Formula & Space group & System & Theory & Remark & Result \\
\hline
NiSn(BO3)2 & R-3 & element: Sn & harmonic phonons (r2SCAN+U, with PBEsol+U's Born charges) & - & lowest optical phonon at Γ (negative if imaginary) by r2SCAN+U 205 cm⁻¹; highest phonon at Γ without the LO shift by r2SCAN+U 1248 cm⁻¹; lowest phonon among the waves that double the cell (negative if imaginary) by r2SCAN+U 105 cm⁻¹; most imaginary phonon (negative, or 0 if there is none) by r2SCAN+U 0 cm⁻¹; top of the phonon spectrum by r2SCAN+U 1389 cm⁻¹; mean phonon frequency by r2SCAN+U 547 cm⁻¹ \\
orthorhombic iron diantimonide (FeSb2) & Pnnm & (011) surface plane, spin-unpolarized & PBEsol & - & surface energy 1.22 J/m2 \\
tetragonal Sr3Fe2Nb4O11 & P4/mmm & - & r2SCAN & the magnetic order is undecided & magnetic moment 0.00 μB/atom \\
trigonal CsCd2AlTe4 & P3_121 & - & r2SCAN & - & density 5.06 g/cm³; cohesive energy 2.67 eV/atom \\
orthorhombic dibarium titanate (Ba2TiO4) & Fmm2 & - & r2SCAN & - & largest coupling of a longitudinal thickness vibration 28.8 %; largest longitudinal piezoelectric strain coefficient 59.3 pC/N; largest longitudinal piezoelectric stress coefficient 5.14 C/m²; largest transverse coefficient e31,f of a clamped film 3.94 C/m²; largest longitudinal piezoelectric voltage coefficient 72.7 mV m/N; largest harvesting figure e31,f²/ε 18.6 GPa \\
orthorhombic BNH2 & Pmma & - & HSE06 & - & computed least direct gap 4.15 eV \\
orthorhombic Ba2Ni2Cu & Cmce & - & linear response in r2SCAN & - & electron-phonon coupling λ in r2SCAN, with any correction for spin-orbit coupling 0.42 \\
CsAg4GaSnAs4Se12 & I-4 & - & r2SCAN+rVV10 & - & magnetic moment 0.00 μB/atom \\